DFT results

- Ruddlesden-Popper Sr2TiO4, stress-free: HSE06 on r2SCAN+rVV10 geometries (remark: not checked against measurements) energy relative to 1 perovskite SrTiO3 + 1 rock-salt SrO -207.7 meV per formula unit
- amorphous 1:1:2 indium-gallium-zinc oxide, Zn atom (bonded to 3 O; to 4 O without the defect; 2.17 Å from the defect) at an O vacancy (charge 0; the missing O was bonded to 1 In, 1 Ga and 2 Zn; nearest metals In at 1.5 Å, Zn at 2.2 Å, Zn at 2.3 Å, Ga at 2.7 Å and Zn at 3.5 Å): DFT-r2SCAN (remark: not checked against measurements; a learned potential made the glass; with the core hole its sign may differ) Zn 1s XPS binding energy shift (initial-state approximation) referenced to the mean of all Zn sites in the defect-free film 0.65 eV, Zn 1s BE shift (initial state only, same atom, defective minus pristine) 0.48 eV
- [Co(C2H4O7P2)(H2O)4]²⁻ anion in water, octahedral, quartet, ligand bound by 2 phosphoryl O, protonated at alcohol O; ligand, in any protonation state: 1-hydroxyethane-1,1-diphosphonate: B3LYP-D4/C-PCM with no outer waters shortest bond length from Co to the ligand's phosphoryl O 2.049 Å, longest bond length from Co to the ligand's phosphoryl O 2.057 Å, shortest cobalt–water bond length 2.164 angstrom, longest Co–O(aqua) distance 2.190 angstrom
- Al3Sc (Pm-3m, #221), slip by 1/2[1-10] on the (111) plane, between atomic planes 2.36 Å apart: DFT-r2SCAN (remark: not checked against measurements) unstable stacking-fault energy, also relaxed sideways 731 mJ/m², fractional slip displacement at the energy maximum, with lateral as well as normal relaxation 0.76
- bare Cu(111), HfCl4 adsorbed on a full inhibitor layer of trichloro(propyl)silane (bound by Si(nPr)Cl3 → SiC3H7Cl2* + Cl*; 2.0 per nm²), 1.48 nm² cell: rev-vdW-DF2//r2SCAN+rVV10 (remark: not checked against measurements; the adsorbed precursor has a lower state, perhaps behind a barrier) adsorption energy for molecular (undissociated) adsorption, negative if favourable -0.40 eV
- electron attachment to an isolated CF2CFCF2 molecule with dissociation into neutral C2F3 and the CF2⁻ anion, parent molecule: pentafluoroallyl radical: PBE0-D3(BJ)//ωB97X-D3(BJ) (remark: not checked against measurements) 0 K thermochemical limit for the reaction 3.25 eV
- SiCl2* → SiCl* + Cl* on the Ni/Si-terminated NiSi(010) surface (lattice parameters b < a < c): r2SCAN+rVV10//rev-vdW-DF2 (remark: the same calculation in rev-vdW-DF2 missed its lab check; the surface itself rearranges) activation energy from the adsorbed reactant 0.52 eV, saddle-point energy with respect to the gaseous reactant -2.67 eV
- Nb (Im-3m, #229), H in an interstitial position (H_i): PBEsol + defect scattering theory residual resistivity per atomic percent in the dilute limit 0.665 μΩ cm per at.%
- Ni2Si (Pnma), jump of one host Ni atom into a neighboring Ni vacancy, 2.54 Å jump with fractional vector -0.5, 0, -0.09, from the 4c Ni site whose nearest neighbor is Si at 2.32 Å to an equivalent one: LAK + a wind-force scattering model (remark: the same calculation in r2SCAN missed its lab check; its sign is often wrong in transition metals) K (= Z*w·ρ, j ∥ jump direction, negative along the electron flow) -163 micro-ohm cm
- EtCpH on Ru(10-15), EtCpH: 1-ethylcyclopentadiene: detailed balance with unit sticking on optB88-vdW//rev-vdW-DF2 (remark: the same calculation in rev-vdW-DF2 missed its lab check on binding energies) log10(k_des/s⁻¹) at 200 °C -12.7, log10(k_des/s⁻¹) at 300 °C -7.2, log10(k_des/s⁻¹) at 400 °C -3.4
- reaction Ti(CH3CH(CH3)O)3(CH3C(CH3)O)* → Ti(CH3CH(CH3)O)3* + CH3C(CH3)O* on Si-terminated C54-TiSi2(111): RPBE//rev-vdW-DF2 activation energy from the adsorbed reactant 0.73 eV
- methylated amorphous SiO2 (a model of SiOCH), with 2.8 Si-CH3 and 1.4 OH per nm², reaction O-H* + CoCp(CO)2 → O-Co(CO)2* + CpH (CoCp(CO)2 = dicarbonyl(cyclopentadienyl)cobalt), 1.45 nm² cell: r2SCAN+rVV10 (remark: this method missed its lab check on barriers; one patch of a glass that a learned potential made; the slab may have a lower form) activation energy Ea referenced to the adsorbed state 1.86 eV, transition-state level, with the zero of energy at the separated reactants 1.12 eV